DFT results

Crystal, Symmetry, Method, Result
NbS2I2, P-1, r2SCAN+rVV10, electron effective mass at 4° from [110] 0.72 m0; electron effective mass at 3° from [1−10] 1.1 m0; electron effective mass at 3° from the normal to the ab plane 11 m0
Cu2HgSiTe2S2, "C2, no. 5", DFT (r2SCAN), m_e* at 15° from a 0.18 m0; m_e* perpendicular to that axis 0.12 m0
Li2EuGeSeS3, "Cm, no. 8", DFT (r2SCAN), m_e* at 7° from a 0.41 m0; m_e* perpendicular to that axis 0.52 m0
perovskite mercury titanate, "R-3c, no. 167", DFT (r2SCAN), m_e* in the ab plane 0.36 m0; electron mass parallel to the c-axis 1.2 m0
CeCuSe2, P21/c, DFT (r2SCAN), effective electron mass in the b direction 4.9 m0; electron mass 4° off the c-axis 5.1 m0; effective mass of conduction electrons along a direction inclined 4° to the reciprocal lattice vector a* 18 m0
CuCd2NpO6, "C2/m, no. 12", DFT (r2SCAN), electron mass parallel to the c-axis 1.8 m0; effective electron mass in the b direction 1.8 m0
Pb2HgNpO6, "R3, no. 146", DFT (r2SCAN), m_e* in the ab plane 2.1 m0; electron mass parallel to the c-axis 0.84 m0
CsBiZn2Cl8, "R-3, no. 148", r2SCAN+rVV10, m_e* in the ab plane 0.69 m0; electron mass parallel to the c-axis 3.0 m0